First-principles data

Crystal & Symmetry & Theory & Result \\
\hline
CaZn$_{3}$(CO$_{3}$)$_{4}$ & R32, #155 & r2SCAN & Zn 3d PDOS per atom integrated over occupied states 10; DOS-weighted average of E − E$_{VBM}$ over occupied Zn 3d states -4.30 eV; C 2p PDOS per atom integrated over occupied states 1.4; DOS-weighted average of E − E$_{VBM}$ over occupied C 2p states -6.59 eV; O 2p PDOS per atom integrated over occupied states 4.9; DOS-weighted average of E − E$_{VBM}$ over occupied O 2p states -3.76 eV \\
TiMoP2 & P-3m1 & r2SCAN & Ti 3d PDOS per atom integrated over occupied states 3.1; band center ε_3d − E$_{F}$ of occupied Ti states -2.18 eV; Mo 4d PDOS per atom integrated over occupied states 5.4; band center ε_4d − E$_{F}$ of occupied Mo states -3.12 eV; P 3p PDOS per atom integrated over occupied states 3.6; band center ε_3p − E$_{F}$ of occupied P states -4.11 eV \\
Cu$_{2}$Mg(PO$_{4}$)$_{2}$ & P1, #1 & r2SCAN & shear elastic modulus 50.1 GPa; elastic modulus 127 GPa; Poisson's ratio (μ) 0.27; D$_{calc}$ 3.98 g/cm3; bulk modulus −V(∂P/∂V) 83.2 GPa; A^U 1.4 \\
Pd$_{4}$Pt$_{15}$Ag & P4/mmm, #123 & r2SCAN & DOS at the Fermi level 1.60 per eV per atom \\
C10H7BF2N2O2 & P-1 & r2SCAN+rVV10 & bulk modulus B$_{0}$ 13 GPa \\
La$_{3}$FeSn & P4mm, #99 & r2SCAN & calculated band gap with SOC 0.00 eV \\
Cr5Mn6Al & Cmmm & r2SCAN & Cr 3d partial density of states at the Fermi level per eV per Cr atom 0.83; Mn 3d partial density of states at the Fermi level per eV per Mn atom 0.25; Al 3p partial density of states at the Fermi level per eV per Al atom 0.25 \\
NiPd$_{2}$Zn & I4/mmm, #139 & r2SCAN & ⟨ε$_{2}$^inter⟩ (800–2500 nm) 28 \\
NaSnBrCl$_{2}$ & P2$_{1}$/m, #11 & HSE06 & calculated VBM–CBM gap 3.3 eV \\
Nb5GaSi2 & I4/mcm & r2SCAN & C$_{abs}$/V of a small sphere in water (400–700 nm) 12 μm²/μm³; C$_{abs}$/V of a small sphere in water (700–1350 nm) 4.5 μm²/μm³ \\
Ra2PaTiO6 & Fm-3m & r2SCAN & zz component of the Ra electric-field-gradient tensor in its principal axis system -1.95 ×10²¹ V/m²; EFG asymmetry parameter η at the Ra site 0.00; zz component of the Ti electric-field-gradient tensor in its principal axis system 2.68 ×10²¹ V/m²; EFG asymmetry parameter η at the Ti site 0.00; magnitude of C$_{Q}$(Ti) 16.0 MHz; frequency of the uppermost Ti NQR line 3.43 MHz \\
Sr$_{2}$ThZrN$_{4}$ & P2/m, #10 & r2SCAN+SOC & valence-band spin splitting 0.00 meV; VB spin-splitting coefficient α 0.00 eV Å; CB spin splitting 0.00 meV; spin-splitting strength α in the conduction band 0.00 eV Å \\